MACE-MPA-0 (machine-learned potential) predicts that SrNbRu2Si2 (space group P4mm) has a mean atomic volume of 19.9 Å³ per atom.